Relaxed structures from a DFT study of W(CO)6 adsorbed on bare Pt(111)

They can include metastable forms and reference structures, such as a clean host or a free molecule. Learned potentials proposed many of the starting structures, and made any amorphous part.

A slab (C6O6Pt64W), relaxed in r2SCAN+rVV10 with the first 32 atoms held:
77
Lattice="11.1024 0 0 -5.5512 9.615 0 0 0 28" pbc="T T F"
Pt 0 1.603 5
Pt 2.776 1.603 5
Pt 5.551 1.603 5
Pt 8.327 1.603 5
Pt -1.388 4.006 5
Pt 1.388 4.006 5
Pt 4.163 4.006 5
Pt 6.939 4.006 5
Pt -2.776 6.41 5
Pt 0 6.41 5
Pt 2.776 6.41 5
Pt 5.551 6.41 5
Pt -4.163 8.814 5
Pt -1.388 8.814 5
Pt 1.388 8.814 5
Pt 4.163 8.814 5
Pt 1.388 0.801 7.266
Pt 4.163 0.801 7.266
Pt 6.939 0.801 7.266
Pt 9.715 0.801 7.266
Pt 0 3.205 7.266
Pt 2.776 3.205 7.266
Pt 5.551 3.205 7.266
Pt 8.327 3.205 7.266
Pt -1.388 5.609 7.266
Pt 1.388 5.609 7.266
Pt 4.163 5.609 7.266
Pt 6.939 5.609 7.266
Pt -2.776 8.012 7.266
Pt 0 8.012 7.266
Pt 2.776 8.012 7.266
Pt 5.551 8.012 7.266
Pt 2.775 0.002 9.478
Pt 1.39 2.403 9.478
Pt 4.162 2.402 9.478
Pt 6.945 2.397 9.495
Pt 9.708 2.397 9.495
Pt -2.776 4.807 9.497
Pt 0.003 4.816 9.495
Pt 5.548 4.816 9.495
Pt 2.775 4.864 9.536
Pt -1.379 7.209 9.495
Pt 6.93 7.209 9.495
Pt 0.049 9.586 9.536
Pt 5.502 9.586 9.536
Pt 1.413 7.226 9.616
Pt 4.138 7.226 9.616
Pt 2.775 9.586 9.615
Pt 4.192 3.964 11.75
Pt 0.022 1.648 11.75
Pt 2.775 1.602 11.783
Pt 5.529 1.648 11.75
Pt 8.326 1.655 11.793
Pt -1.399 4.012 11.787
Pt 1.359 3.964 11.75
Pt 6.95 4.012 11.787
Pt -2.776 6.397 11.787
Pt -0.046 6.383 11.793
Pt 5.597 6.383 11.793
Pt -4.113 8.809 11.751
Pt -1.439 8.809 11.75
Pt 2.776 6.313 12.022
Pt 1.304 8.86 12.021
Pt 4.246 8.862 12.022
C 2.783 5.774 13.896
C 0.835 9.125 13.894
C 4.71 9.137 13.895
W 2.776 8.011 14.313
O 0.005 0.016 14.529
O 2.789 4.794 14.53
O -0.016 9.61 14.529
C 1.422 7.222 15.565
C 4.14 7.234 15.563
C 2.768 9.577 15.566
O 8.313 0.833 16.305
O 0.668 6.785 16.302
O 4.899 6.803 16.298

A slab (C6O6Pt64W), relaxed in r2SCAN+rVV10 with the first 32 atoms held:
77
Lattice="11.1024 0 0 -5.5512 9.615 0 0 0 28" pbc="T T F"
Pt 0 1.603 5
Pt 2.776 1.603 5
Pt 5.551 1.603 5
Pt 8.327 1.603 5
Pt -1.388 4.006 5
Pt 1.388 4.006 5
Pt 4.163 4.006 5
Pt 6.939 4.006 5
Pt -2.776 6.41 5
Pt 0 6.41 5
Pt 2.776 6.41 5
Pt 5.551 6.41 5
Pt -4.163 8.814 5
Pt -1.388 8.814 5
Pt 1.388 8.814 5
Pt 4.163 8.814 5
Pt 1.388 0.801 7.266
Pt 4.163 0.801 7.266
Pt 6.939 0.801 7.266
Pt 9.715 0.801 7.266
Pt 0 3.205 7.266
Pt 2.776 3.205 7.266
Pt 5.551 3.205 7.266
Pt 8.327 3.205 7.266
Pt -1.388 5.609 7.266
Pt 1.388 5.609 7.266
Pt 4.163 5.609 7.266
Pt 6.939 5.609 7.266
Pt -2.776 8.012 7.266
Pt 0 8.012 7.266
Pt 2.776 8.012 7.266
Pt 5.551 8.012 7.266
Pt 1.357 2.416 9.499
Pt 4.138 2.397 9.489
Pt 6.941 2.386 9.475
Pt 9.719 2.391 9.485
Pt 2.74 4.838 9.525
Pt 5.525 4.801 9.488
Pt 8.302 4.817 9.512
Pt 4.123 7.207 9.528
Pt -2.816 9.607 9.53
Pt 0.015 9.592 9.492
Pt 2.784 9.589 9.52
Pt -0.03 4.849 9.564
Pt -1.416 7.209 9.571
Pt 1.341 7.2 9.577
Pt 6.925 7.217 9.564
Pt 5.554 9.563 9.59
Pt -1.382 8.943 11.745
Pt -0.027 1.575 11.8
Pt 2.719 1.643 11.781
Pt 5.524 1.617 11.756
Pt 8.309 1.609 11.772
Pt -1.418 3.931 11.773
Pt 6.835 3.907 11.76
Pt 1.329 4.003 11.805
Pt 4.083 4 11.784
Pt 5.479 6.352 11.763
Pt -2.919 6.224 11.869
Pt 2.697 6.367 11.915
Pt 1.351 8.841 11.869
Pt 4.171 8.801 11.916
Pt -0.154 6.409 12.058
Pt -4.148 8.787 12.075
C 2.746 8.014 13.207
W -2.079 7.679 13.911
C -3.14 5.893 14.025
C -0.34 6.524 14.232
C -3.912 8.756 14.189
O 2.717 8.033 14.387
O 7.427 4.982 14.514
C -1.046 9.339 14.514
O 0.431 5.964 14.897
O -4.702 9.243 14.894
O 5.06 0.62 14.959
C -2.337 7.439 15.923
O -2.513 7.282 17.033

A slab (C6O6Pt64W), relaxed in r2SCAN+rVV10 with the first 32 atoms held:
77
Lattice="11.1024 0 0 -5.5512 9.615 0 0 0 28" pbc="T T F"
Pt 0 1.603 5
Pt 2.776 1.603 5
Pt 5.551 1.603 5
Pt 8.327 1.603 5
Pt -1.388 4.006 5
Pt 1.388 4.006 5
Pt 4.163 4.006 5
Pt 6.939 4.006 5
Pt -2.776 6.41 5
Pt 0 6.41 5
Pt 2.776 6.41 5
Pt 5.551 6.41 5
Pt -4.163 8.814 5
Pt -1.388 8.814 5
Pt 1.388 8.814 5
Pt 4.163 8.814 5
Pt 1.388 0.801 7.266
Pt 4.163 0.801 7.266
Pt 6.939 0.801 7.266
Pt 9.715 0.801 7.266
Pt 0 3.205 7.266
Pt 2.776 3.205 7.266
Pt 5.551 3.205 7.266
Pt 8.327 3.205 7.266
Pt -1.388 5.609 7.266
Pt 1.388 5.609 7.266
Pt 4.163 5.609 7.266
Pt 6.939 5.609 7.266
Pt -2.776 8.012 7.266
Pt 0 8.012 7.266
Pt 2.776 8.012 7.266
Pt 5.551 8.012 7.266
Pt 2.769 0.008 9.487
Pt 11.09 0.016 9.494
Pt 4.165 2.373 9.534
Pt 6.918 2.376 9.537
Pt 9.692 2.379 9.494
Pt 2.776 4.768 9.549
Pt 5.535 4.782 9.523
Pt 8.288 4.775 9.514
Pt -1.39 7.186 9.508
Pt 4.153 7.207 9.472
Pt 6.931 7.221 9.474
Pt 2.733 9.574 9.549
Pt 1.371 2.446 9.566
Pt 0.001 4.796 9.559
Pt 1.368 7.191 9.564
Pt 0.017 9.595 9.586
Pt 2.897 6.369 11.735
Pt 8.336 1.526 11.797
Pt -0.029 1.595 11.806
Pt 2.711 1.573 11.798
Pt -1.449 3.934 11.772
Pt -2.9 6.383 11.757
Pt 5.561 6.43 11.755
Pt -4.19 8.82 11.785
Pt -1.461 8.823 11.773
Pt 4.178 8.802 11.776
Pt 5.54 1.515 11.93
Pt 4.151 3.953 11.88
Pt 6.939 3.966 11.895
Pt -0.217 6.38 11.864
Pt 1.37 4.034 12.067
Pt 1.372 8.711 12.059
C 5.539 3.149 13.222
W 1.464 6.369 13.904
C -0.616 6.394 14.009
C 1.457 4.257 14.198
C 1.47 8.47 14.211
O 5.526 3.18 14.401
O -1.672 6.41 14.499
C 3.42 6.379 14.51
O 1.474 3.319 14.889
O 1.504 9.411 14.896
O 4.475 6.4 14.95
C 1.086 6.327 15.911
O 0.83 6.297 17.016

A slab (C6O6Pt64W), relaxed in rev-vdW-DF2 with the first 32 atoms held:
77
Lattice="11.1835 0 0 -5.5917 9.6852 0 0 0 28.2044" pbc="T T F"
Pt 0 1.615 5.037
Pt 2.796 1.615 5.037
Pt 5.591 1.615 5.037
Pt 8.388 1.615 5.037
Pt -1.398 4.035 5.037
Pt 1.398 4.035 5.037
Pt 4.193 4.035 5.037
Pt 6.99 4.035 5.037
Pt -2.796 6.457 5.037
Pt 0 6.457 5.037
Pt 2.796 6.457 5.037
Pt 5.592 6.457 5.037
Pt -4.193 8.878 5.037
Pt -1.398 8.878 5.037
Pt 1.398 8.878 5.037
Pt 4.193 8.878 5.037
Pt 1.398 0.807 7.319
Pt 4.193 0.807 7.319
Pt 6.99 0.807 7.319
Pt 9.786 0.807 7.319
Pt 0 3.228 7.319
Pt 2.796 3.228 7.319
Pt 5.592 3.228 7.319
Pt 8.388 3.228 7.319
Pt -1.398 5.65 7.319
Pt 1.398 5.65 7.319
Pt 4.193 5.65 7.319
Pt 6.99 5.65 7.319
Pt -2.796 8.07 7.319
Pt 0 8.07 7.319
Pt 2.796 8.07 7.319
Pt 5.592 8.07 7.319
Pt 2.796 0.001 9.546
Pt 1.399 2.42 9.546
Pt 4.193 2.42 9.546
Pt 6.996 2.414 9.562
Pt 9.779 2.414 9.562
Pt -2.796 4.842 9.565
Pt 0.003 4.852 9.562
Pt 2.796 4.897 9.603
Pt 5.589 4.852 9.562
Pt -1.388 7.261 9.563
Pt 6.98 7.261 9.563
Pt 0.047 9.658 9.603
Pt 5.545 9.658 9.603
Pt 1.424 7.278 9.68
Pt 4.169 7.278 9.68
Pt 2.796 9.656 9.68
Pt 0.02 1.658 11.828
Pt 5.572 1.657 11.829
Pt 1.37 3.996 11.828
Pt 4.222 3.996 11.828
Pt -4.146 8.873 11.829
Pt -1.446 8.873 11.828
Pt 2.796 1.614 11.857
Pt 8.388 1.665 11.872
Pt -1.408 4.041 11.867
Pt 7 4.041 11.867
Pt -2.796 6.444 11.867
Pt -0.044 6.431 11.873
Pt 5.636 6.431 11.873
Pt 2.796 6.365 12.107
Pt 1.319 8.923 12.107
Pt 4.273 8.924 12.107
C 2.798 5.834 14.002
C 0.859 9.186 14.002
C 4.731 9.192 14.002
W 2.797 8.07 14.421
O 11.18 0.004 14.634
O 2.8 4.843 14.634
O 0 9.68 14.635
C 1.438 7.286 15.683
C 4.161 7.284 15.678
C 2.794 9.638 15.684
O 8.382 0.824 16.435
O 4.918 6.848 16.425
O 0.683 6.853 16.434

A slab (C6O6Pt64W), relaxed in vdW-DF2 with the first 32 atoms held:
77
Lattice="11.6431 0 0 -5.8215 10.0832 0 0 0 29.3636" pbc="T T F"
Pt 0 1.681 5.243
Pt 2.911 1.681 5.243
Pt 5.821 1.681 5.243
Pt 8.732 1.681 5.243
Pt -1.456 4.201 5.243
Pt 1.456 4.201 5.243
Pt 4.366 4.201 5.243
Pt 7.277 4.201 5.243
Pt -2.911 6.722 5.243
Pt 0 6.722 5.243
Pt 2.911 6.722 5.243
Pt 5.821 6.722 5.243
Pt -4.366 9.243 5.243
Pt -1.456 9.243 5.243
Pt 1.456 9.243 5.243
Pt 4.366 9.243 5.243
Pt 1.456 0.84 7.62
Pt 4.366 0.84 7.62
Pt 7.277 0.84 7.62
Pt 10.188 0.84 7.62
Pt 0 3.361 7.62
Pt 2.911 3.361 7.62
Pt 5.821 3.361 7.62
Pt 8.732 3.361 7.62
Pt -1.456 5.882 7.62
Pt 1.456 5.882 7.62
Pt 4.366 5.882 7.62
Pt 7.277 5.882 7.62
Pt -2.911 8.402 7.62
Pt 0 8.402 7.62
Pt 2.911 8.402 7.62
Pt 5.821 8.402 7.62
Pt 2.911 0.001 9.927
Pt 1.457 2.519 9.927
Pt 4.364 2.519 9.927
Pt 7.286 2.505 9.944
Pt 10.179 2.505 9.944
Pt -2.911 5.041 9.948
Pt 0.009 5.056 9.944
Pt 5.813 5.056 9.944
Pt -1.438 7.562 9.944
Pt 7.259 7.561 9.944
Pt 2.911 5.133 10.015
Pt 0.08 10.036 10.015
Pt 5.742 10.036 10.016
Pt 1.494 7.584 10.118
Pt 4.328 7.584 10.118
Pt 2.911 10.038 10.118
Pt 0.026 1.73 12.306
Pt 5.797 1.73 12.306
Pt 1.424 4.152 12.305
Pt 4.398 4.152 12.305
Pt -4.308 9.238 12.305
Pt -1.512 9.238 12.306
Pt 2.911 1.679 12.351
Pt 8.733 1.747 12.359
Pt -1.467 4.206 12.351
Pt 7.29 4.206 12.351
Pt -2.91 6.707 12.351
Pt -0.06 6.686 12.358
Pt 5.882 6.686 12.358
Pt 2.911 6.613 12.692
Pt 1.363 9.294 12.694
Pt 4.46 9.294 12.693
C 2.911 6.098 14.627
C 0.92 9.549 14.631
C 4.904 9.547 14.63
W 2.911 8.399 15.116
O 2.911 5.101 15.249
O 0.056 10.047 15.252
O 5.769 10.045 15.252
C 1.51 7.586 16.377
C 4.312 7.586 16.378
C 2.913 10.02 16.376
O 8.736 0.829 17.104
O 0.74 7.136 17.106
O 5.082 7.137 17.108

A slab (C6O6Pt64W), relaxed in rev-vdW-DF2 with the first 32 atoms held:
77
Lattice="11.1835 0 0 -5.5917 9.6852 0 0 0 28.2044" pbc="T T F"
Pt 0 1.615 5.037
Pt 2.796 1.615 5.037
Pt 5.591 1.615 5.037
Pt 8.388 1.615 5.037
Pt -1.398 4.035 5.037
Pt 1.398 4.035 5.037
Pt 4.193 4.035 5.037
Pt 6.99 4.035 5.037
Pt -2.796 6.457 5.037
Pt 0 6.457 5.037
Pt 2.796 6.457 5.037
Pt 5.592 6.457 5.037
Pt -4.193 8.878 5.037
Pt -1.398 8.878 5.037
Pt 1.398 8.878 5.037
Pt 4.193 8.878 5.037
Pt 1.398 0.807 7.319
Pt 4.193 0.807 7.319
Pt 6.99 0.807 7.319
Pt 9.786 0.807 7.319
Pt 0 3.228 7.319
Pt 2.796 3.228 7.319
Pt 5.592 3.228 7.319
Pt 8.388 3.228 7.319
Pt -1.398 5.65 7.319
Pt 1.398 5.65 7.319
Pt 4.193 5.65 7.319
Pt 6.99 5.65 7.319
Pt -2.796 8.07 7.319
Pt 0 8.07 7.319
Pt 2.796 8.07 7.319
Pt 5.592 8.07 7.319
Pt 6.995 2.404 9.542
Pt -1.391 2.409 9.555
Pt 1.372 2.433 9.567
Pt 4.173 2.415 9.558
Pt 5.569 4.838 9.556
Pt -0.026 4.885 9.629
Pt 2.765 4.872 9.593
Pt 8.369 4.852 9.579
Pt -1.422 7.263 9.641
Pt 1.356 7.254 9.641
Pt 4.16 7.261 9.592
Pt 6.98 7.271 9.631
Pt -2.831 9.677 9.598
Pt 0.019 9.664 9.558
Pt 2.807 9.661 9.586
Pt 5.6 9.637 9.655
Pt 5.575 1.632 11.836
Pt 6.895 3.939 11.836
Pt 5.527 6.403 11.844
Pt -1.382 9.014 11.827
Pt -0.017 1.59 11.88
Pt 8.379 1.623 11.854
Pt 2.748 1.657 11.861
Pt -1.419 3.964 11.852
Pt 1.348 4.036 11.885
Pt 4.124 4.031 11.866
Pt 1.371 8.906 11.945
Pt -2.935 6.271 11.954
Pt 2.726 6.42 11.987
Pt 4.21 8.868 11.986
Pt -0.146 6.462 12.142
Pt -4.165 8.851 12.158
C 2.778 8.077 13.291
W -2.086 7.742 14.001
C -3.155 5.951 14.121
C -0.342 6.578 14.324
C -3.924 8.82 14.289
O 2.756 8.095 14.479
O 7.494 5.042 14.632
C -1.055 9.404 14.629
O 0.422 6.016 15.011
O -4.717 9.308 15.002
O 5.09 0.613 15.099
C -2.319 7.487 16.017
O -2.471 7.314 17.137

A slab (C6O6Pt64W), relaxed in vdW-DF2 with the first 32 atoms held:
77
Lattice="11.6431 0 0 -5.8215 10.0832 0 0 0 29.3636" pbc="T T F"
Pt 0 1.681 5.243
Pt 2.911 1.681 5.243
Pt 5.821 1.681 5.243
Pt 8.732 1.681 5.243
Pt -1.456 4.201 5.243
Pt 1.456 4.201 5.243
Pt 4.366 4.201 5.243
Pt 7.277 4.201 5.243
Pt -2.911 6.722 5.243
Pt 0 6.722 5.243
Pt 2.911 6.722 5.243
Pt 5.821 6.722 5.243
Pt -4.366 9.243 5.243
Pt -1.456 9.243 5.243
Pt 1.456 9.243 5.243
Pt 4.366 9.243 5.243
Pt 1.456 0.84 7.62
Pt 4.366 0.84 7.62
Pt 7.277 0.84 7.62
Pt 10.188 0.84 7.62
Pt 0 3.361 7.62
Pt 2.911 3.361 7.62
Pt 5.821 3.361 7.62
Pt 8.732 3.361 7.62
Pt -1.456 5.882 7.62
Pt 1.456 5.882 7.62
Pt 4.366 5.882 7.62
Pt 7.277 5.882 7.62
Pt -2.911 8.402 7.62
Pt 0 8.402 7.62
Pt 2.911 8.402 7.62
Pt 5.821 8.402 7.62
Pt -1.444 2.512 9.941
Pt 4.331 2.52 9.943
Pt 7.28 2.504 9.921
Pt 5.789 5.046 9.938
Pt 1.42 2.541 9.954
Pt -0.033 5.107 10.03
Pt 2.865 5.09 9.987
Pt 8.712 5.066 9.963
Pt -1.483 7.574 10.042
Pt 1.399 7.564 10.047
Pt 4.317 7.572 9.992
Pt 7.26 7.581 10.02
Pt -2.95 10.069 10.012
Pt -0.009 10.056 9.973
Pt 2.92 10.059 9.98
Pt 5.836 10.028 10.076
Pt 2.839 1.742 12.348
Pt 5.797 1.732 12.31
Pt 8.71 1.721 12.339
Pt -1.496 4.143 12.344
Pt 7.164 4.128 12.316
Pt 5.741 6.667 12.332
Pt -0.037 1.663 12.382
Pt 1.379 4.217 12.382
Pt 4.264 4.216 12.355
Pt -3.08 6.571 12.421
Pt 1.411 9.3 12.444
Pt -1.45 9.395 12.402
Pt 2.801 6.684 12.51
Pt 4.378 9.247 12.52
Pt -0.222 6.73 12.691
Pt -4.361 9.22 12.728
C 2.875 8.414 13.809
W -2.256 7.992 14.644
C -4.12 9.116 14.924
C -3.33 6.217 14.999
C -0.451 6.865 14.982
O 2.831 8.432 14.996
C -1.191 9.762 15.045
O 7.76 5.301 15.44
O 5.176 0.599 15.485
O 0.356 6.335 15.642
O -4.914 9.606 15.636
C -2.331 8.01 16.745
O -2.38 8.025 17.887
